Q: What does r2SCAN meta-GGA give for RbYbF3 (space group Pm-3m)?
A: The average partial charge on rubidium by Bader partitioning is 0.87 e, the average partial charge on ytterbium by Bader partitioning is 1.74 e and the average partial charge on fluorine by Bader partitioning is -0.87 e.

Task: estimate the r2SCAN meta-GGA result for Hf3NiZn2Al3 (space group P-62m).
Answer: average partial charge on hafnium by Bader partitioning 1.41 e, average partial charge on nickel by Bader partitioning -3.04 e, average partial charge on zinc by Bader partitioning -2.14 e and average partial charge on aluminum by Bader partitioning 1.03 e

Q: What does r2SCAN+rVV10 give for Hg3ZrSe2Cl6 (space group P-3m1)?
A: The average partial charge on mercury by Bader partitioning is 0.59 e, the average partial charge on zirconium by Bader partitioning is 2.45 e, the average partial charge on selenium by Bader partitioning is -0.15 e and the average partial charge on chlorine by Bader partitioning is -0.65 e.

Q: What does r2SCAN meta-GGA give for MgPd3O6 (space group Cmmm)?
A: The average partial charge on magnesium by Bader partitioning is 1.77 e, the average partial charge on palladium by Bader partitioning is 1.32 e and the average partial charge on oxygen by Bader partitioning is -0.96 e.

Task: estimate the r2SCAN meta-GGA result for TiWIr6 (space group P-6m2).
Answer: average partial charge on titanium by Bader partitioning 1.63 e, average partial charge on tungsten by Bader partitioning 1.34 e and average partial charge on iridium by Bader partitioning -0.49 e

Q: What does r2SCAN meta-GGA give for Y2O2S (space group P63/mmc)?
A: The average partial charge on yttrium by Bader partitioning is 2.16 e, the average partial charge on oxygen by Bader partitioning is -1.44 e and the average partial charge on sulfur by Bader partitioning is -1.43 e.

Task: estimate the r2SCAN meta-GGA result for Na2S3 (space group C2/c).
Answer: average partial charge on sodium by Bader partitioning 0.87 e and average partial charge on sulfur by Bader partitioning -0.58 e

Task: estimate the r2SCAN+rVV10 result for Eu(SH)I (space group P63mc).
Answer: average partial charge on europium by Bader partitioning 1.51 e, average partial charge on hydrogen by Bader partitioning -0.01 e, average partial charge on sulfur by Bader partitioning -0.76 e and average partial charge on iodine by Bader partitioning -0.75 e

Q: What does r2SCAN+rVV10 give for SnSeS (space group P63mc)?
A: The average partial charge on tin by Bader partitioning is 1.53 e, the average partial charge on selenium by Bader partitioning is -0.68 e and the average partial charge on sulfur by Bader partitioning is -0.84 e.

Task: estimate the r2SCAN+rVV10 result for GeSb (space group C2/m).
Answer: average partial charge on germanium by Bader partitioning -0.07 e and average partial charge on antimony by Bader partitioning 0.07 e

Q: What does r2SCAN+rVV10 give for C11H11IN2O2 (space group P-1)?
A: The average partial charge on carbon by Bader partitioning is 0.22 e, the average partial charge on hydrogen by Bader partitioning is 0.11 e, the average partial charge on oxygen by Bader partitioning is -1.21 e, the average partial charge on nitrogen by Bader partitioning is -0.70 e and the average partial charge on iodine by Bader partitioning is 0.16 e.

Task: estimate the r2SCAN meta-GGA result for Mg2Rh4GaSi (space group P4/mmm).
Answer: average partial charge on magnesium by Bader partitioning 1.61 e, average partial charge on rhodium by Bader partitioning -1.04 e, average partial charge on gallium by Bader partitioning 0.44 e and average partial charge on silicon by Bader partitioning 0.50 e

Task: estimate the r2SCAN+rVV10 result for ordered AlSb0.75As0.25 (space group P-43m).
Answer: average partial charge on aluminum by Bader partitioning 1.88 e, average partial charge on antimony by Bader partitioning -1.84 e and average partial charge on arsenic by Bader partitioning -2.00 e

Task: estimate the r2SCAN meta-GGA result for NaTaS6 (space group Cc).
Answer: average partial charge on sodium by Bader partitioning 0.88 e, average partial charge on tantalum by Bader partitioning 2.08 e and average partial charge on sulfur by Bader partitioning -0.49 e

Q: What does r2SCAN+rVV10 give for Tl3CdPu2S6 (space group C2/m)?
A: The average partial charge on thallium by Bader partitioning is 0.60 e, the average partial charge on cadmium by Bader partitioning is 1.01 e, the average partial charge on plutonium by Bader partitioning is 1.90 e and the average partial charge on sulfur by Bader partitioning is -1.10 e.

Q: What does r2SCAN+U give for TlBiMn2O6 (space group R3)?
A: The average partial charge on thallium by Bader partitioning is 1.57 e, the average partial charge on bismuth by Bader partitioning is 1.96 e, the average partial charge on manganese by Bader partitioning is 1.80 e and the average partial charge on oxygen by Bader partitioning is -1.19 e.

Task: estimate the r2SCAN+rVV10 result for C22H28Br2N4O2PtS2 (space group P-1).
Answer: average partial charge on nitrogen by Bader partitioning -1.31 e, average partial charge on hydrogen by Bader partitioning 0.11 e, average partial charge on platinum by Bader partitioning 0.30 e, average partial charge on carbon by Bader partitioning 0.23 e, average partial charge on oxygen by Bader partitioning -1.21 e and average partial charge on sulfur by Bader partitioning 0.11 e

Task: estimate the r2SCAN+U result for RbMnPuBr6 (space group P-31c).
Answer: average partial charge on rubidium by Bader partitioning 0.88 e, average partial charge on manganese by Bader partitioning 1.37 e, average partial charge on plutonium by Bader partitioning 1.96 e and average partial charge on bromine by Bader partitioning -0.70 e

Task: estimate the r2SCAN+rVV10 result for YbY2Se4 (space group Pnma).
Answer: average partial charge on ytterbium by Bader partitioning 1.56 e, average partial charge on yttrium by Bader partitioning 1.95 e and average partial charge on selenium by Bader partitioning -1.36 e

Q: What does r2SCAN+U+rVV10 give for scacchite (MnCl2) (space group R-3m)?
A: The average partial charge on manganese by Bader partitioning is 1.45 e and the average partial charge on chlorine by Bader partitioning is -0.73 e.

Task: estimate the r2SCAN meta-GGA result for Mo3Co3C (space group Fd-3m).
Answer: average partial charge on molybdenum by Bader partitioning 0.78 e, average partial charge on cobalt by Bader partitioning -0.25 e and average partial charge on carbon by Bader partitioning -1.58 e

Task: estimate the r2SCAN meta-GGA result for La2Cu2Ge3 (space group Cmcm).
Answer: average partial charge on lanthanum by Bader partitioning 1.44 e, average partial charge on copper by Bader partitioning -0.16 e and average partial charge on germanium by Bader partitioning -0.85 e

Task: estimate the r2SCAN+rVV10 result for LaYTe2 (space group R3m).
Answer: average partial charge on lanthanum by Bader partitioning 1.44 e, average partial charge on yttrium by Bader partitioning 1.59 e and average partial charge on tellurium by Bader partitioning -1.52 e

Q: What does r2SCAN meta-GGA give for tetragonal Rb2KScF6?
A: The average partial charge on rubidium by Bader partitioning is 0.91 e, the average partial charge on potassium by Bader partitioning is 0.89 e, the average partial charge on scandium by Bader partitioning is 2.23 e and the average partial charge on fluorine by Bader partitioning is -0.82 e.